Q: What does r2SCAN give for Mg3Nb2O8 [C2/m, No. 12]?
A: The highest infrared-active longitudinal optical mode frequency is 881 cm-1.

Q: What does r2SCAN+rVV10 give for Li2B2O4(OH)4 [P21/c, No. 14]?
A: The √⟨u_a²⟩ of Li at 298 K is 0.142 Å, the RMS atomic displacement (Li, b axis, 298 K) is 0.115 Å, the root-mean-square displacement of lithium along the c axis at 298 K is 0.110 Å, the √⟨u_a²⟩ of H at 298 K is 0.140 Å, the RMS atomic displacement (H, b axis, 298 K) is 0.161 Å and the root-mean-square displacement of hydrogen along the c axis at 298 K is 0.173 Å.

Q: What does r2SCAN + SOC give for holes in Sb2AsSe2 [C2/m] (remark: The undoped crystal's own electrons and holes change the coefficient by 10 μV/K or more up to 10¹⁹ per cm³ at 300 K, up to 10¹⁹ at 600 K and up to 10²⁰ at 900 K, and the second set's often at heavier doping and lower temperature too. Those values, of which some even have their sign reversed, hang on the gap, and on giving electrons and holes the same relaxation time. r2SCAN usually makes a gap too narrow. HSE06 gives these bands a gap of 0.29 eV)?
A: The maximum PF/τ at 300 K with a Seebeck coefficient of at least 100 μV/K in magnitude is 3.1 ×10¹⁰ W/(m K² s) and the maximum PF/τ at 600 K with a Seebeck coefficient of at least 100 μV/K in magnitude is 17 ×10¹⁰ W/(m K² s).

Q: What does r2SCAN give for Sc3GaO [Pm-3m]?
A: The average phonon frequency of the Sc atoms is 211 cm-1, the average phonon frequency of the Ga atoms is 138 cm-1 and the average phonon frequency of the O atoms is 432 cm-1.

Q: What does r2SCAN+U give for La2CrSbO7 [Imma, No. 74] (T = 600 K)?
A: The single-grain lattice thermal conductivity κ_l (a axis, 100 nm grain) is 1.8 W/m·K, the b-axis lattice thermal conductivity of a single 100 nm grain is 2.1 W/m·K and the c-axis lattice thermal conductivity of a single 100 nm grain is 1.8 W/m·K.

Task: estimate the r2SCAN+U and HSE06 result for double perovskite Sr2CrNbO6 (remark: has imaginary modes).
Answer: ε_∞ 4.70, real part of the refractive index 2.17, optical birefringence 0.000, electronic zero-frequency reflectivity R(0) 0.136, electronic polarizability 16.2 Å³ per formula unit and highest infrared-active longitudinal optical mode frequency 800 cm-1

Q: What does r2SCAN give for CaAlSiH [P3m1, No. 156]?
A: The frequency of the strongest IR mode is 760 cm-1, the band strength A of the most intense IR absorption is 3547 km/mol, the ΣI_IR is 7948 km/mol and the highest infrared-active longitudinal optical mode frequency is 1376 cm-1.

Q: What does HSE06 + SOC give for gallium telluride [R-3m, No. 166]?
A: The Seebeck coefficient α at 600 K without doping is -69 uV/K and the Seebeck coefficient α at 900 K without doping is -79 uV/K.

Task: estimate the r2SCAN result for CaZrV2O8 [I-4m2] (at 600 K).
Answer: 50% thermal conductivity accumulation frequency at 100 nm grain size 93 cm-1 and 90% thermal conductivity accumulation frequency at 100 nm grain size 332 cm-1

Q: What does r2SCAN + SOC give for OsSbSe [P21/c, No. 14] (remark: The undoped crystal's own electrons and holes change the coefficient by 10 μV/K or more up to 10¹⁸ per cm³ at 900 K, and the second set's often at heavier doping and lower temperature too. Those values hang on the gap, and on giving electrons and holes the same relaxation time. r2SCAN usually makes a gap too narrow. HSE06 gives these bands a gap of 1.63 eV)?
A: The Seebeck coefficient α at 600 K without doping is 152 uV/K and the Seebeck coefficient α at 900 K without doping is 67 uV/K.

Q: What does r2SCAN give for Zr6O [P-31m, No. 162]?
A: The lattice vibrational free energy at 50 K is 34 meV/atom, the lattice vibrational free energy at 100 K is 31 meV/atom, the lattice vibrational free energy at 200 K is 13 meV/atom, the lattice vibrational free energy at 298 K is -15 meV/atom, the lattice vibrational free energy at 600 K is -144 meV/atom and the lattice vibrational free energy at 1000 K is -373 meV/atom.

Task: estimate the r2SCAN and r2SCAN+rVV10 result for SnP2Se3S3 [R3] (remark: signs depend on the cell's orientation).
Answer: r33 Pockels coefficient 4.15 pm/V, r22 Pockels coefficient -3.22 pm/V, r11 Pockels coefficient -1.75 pm/V, r13 Pockels coefficient 0.37 pm/V, r51 Pockels coefficient 0.13 pm/V and r41 Pockels coefficient 0.12 pm/V